Cm$_2$Ti$_2$O$_5$S$_2$ (I4/mmm, tetragonal); r2SCAN; size of the spin moment μ$_S$ per curium atom with spin-orbit interaction included 6.33 μ_B
Al3 Pt4 Ti1 Y2 (P-4m2, tetragonal); r2SCAN; Ti-projected spin moment magnitude from a calculation with spin-orbit coupling 0.43 μ_B
TiFePtGa (F-43m); r2SCAN; Fe-projected spin moment magnitude from a calculation with spin-orbit coupling 2.20 μ_B
LiNpSn2Cl8 (P-1); r2SCAN+U; Np-projected spin moment magnitude from a calculation with spin-orbit coupling 3.58 μ_B; net spin moment μ$_S$ from a spin-orbit calculation 3.88 μB per formula unit
Na2 Pa2 Se6 Zr1 (C2/m, monoclinic); r2SCAN+rVV10; Pa-projected spin moment magnitude from a calculation with spin-orbit coupling 0.96 μ_B; Zr-projected spin moment magnitude from a calculation with spin-orbit coupling 0.61 μ_B
Ni2Mn3Sb(PO4)6 (P1); r2SCAN+U; Ni-projected spin moment magnitude from a calculation with spin-orbit coupling 1.75 μ_B; Mn-projected spin moment magnitude from a calculation with spin-orbit coupling 3.29 μ_B; net spin moment μ$_S$ from a spin-orbit calculation 4.00 μB per formula unit
CuC10N2H6I4Cl2 (P-1); r2SCAN+rVV10; Cu-projected spin moment magnitude from a calculation with spin-orbit coupling 0.57 μ_B; net spin moment μ$_S$ from a spin-orbit calculation 1.00 μB per formula unit
K3NaIrO6 (R-3c); r2SCAN; Ir-projected spin moment magnitude from a calculation with spin-orbit coupling 0.27 μ_B
Cr1 Cu3 S2 Te2 (Cmm2, orthorhombic); r2SCAN; Cr-projected spin moment magnitude from a calculation with spin-orbit coupling 1.92 μ_B
Ag1 Pa1 S4 V1 (Imma, orthorhombic); r2SCAN; V-projected spin moment magnitude from a calculation with spin-orbit coupling 2.16 μ_B
Co1 Sn2 Y1 (P-1, triclinic); r2SCAN; Co-projected spin moment magnitude from a calculation with spin-orbit coupling 1.11 μ_B
Ce1 Np1 O6 Rb2 (Fm-3m, cubic); r2SCAN+U; Np-projected spin moment magnitude from a calculation with spin-orbit coupling 0.99 μ_B
Cd1 Li1 Np2 O8 (C2/m, monoclinic); r2SCAN; Np-projected spin moment magnitude from a calculation with spin-orbit coupling 0.38 μ_B; net spin moment μ$_S$ from a spin-orbit calculation 0.85 μB per formula unit
Mn1 Pt3 Rh12 (P4/mmm, tetragonal); r2SCAN; Mn-projected spin moment magnitude from a calculation with spin-orbit coupling 3.69 μ_B; net spin moment μ$_S$ from a spin-orbit calculation 1.79 μB per formula unit
RbBe2NpCl8 (R-3); r2SCAN+rVV10; Np-projected spin moment magnitude from a calculation with spin-orbit coupling 3.57 μ_B; net spin moment μ$_S$ from a spin-orbit calculation 3.88 μB per formula unit
Co6 Sc12 Sn1 (Im-3, cubic); r2SCAN; Co-projected spin moment magnitude from a calculation with spin-orbit coupling 0.71 μ_B; net spin moment μ$_S$ from a spin-orbit calculation 0.60 μB per formula unit
CaCm(PO$_4$)$_2$ (P-1, triclinic); r2SCAN; size of the spin moment μ$_S$ per curium atom with spin-orbit interaction included 6.03 μ_B; net spin moment μ$_S$ from a spin-orbit calculation 5.82 μB per formula unit
UTe4Cl6 (C2/m); r2SCAN+rVV10; U-projected spin moment magnitude from a calculation with spin-orbit coupling 1.56 μ_B; net spin moment μ$_S$ from a spin-orbit calculation 1.86 μB per formula unit
Na2Cm2Ti3O10 (I4/mmm); r2SCAN; size of the spin moment μ$_S$ per curium atom with spin-orbit interaction included 6.38 μ_B
Ce1 Os1 Si1 (P4/nmm, tetragonal); r2SCAN; Ce-projected spin moment magnitude from a calculation with spin-orbit coupling 0.78 μ_B
Cr3 Na3 S8 Sn1 (R-3m, rhombohedral); r2SCAN; Cr-projected spin moment magnitude from a calculation with spin-orbit coupling 2.77 μ_B
B1 Cu1 O5 Pa1 (C2/c, monoclinic); r2SCAN; Cu-projected spin moment magnitude from a calculation with spin-orbit coupling 0.66 μ_B
Co2 Ru1 Ta1 (P4/mmm, tetragonal); r2SCAN; Co-projected spin moment magnitude from a calculation with spin-orbit coupling 1.43 μ_B
Br12 Cs3 Pu4 (Immm, orthorhombic); r2SCAN+rVV10; Pu-projected spin moment magnitude from a calculation with spin-orbit coupling 5.20 μ_B; net spin moment μ$_S$ from a spin-orbit calculation 22.44 μB per formula unit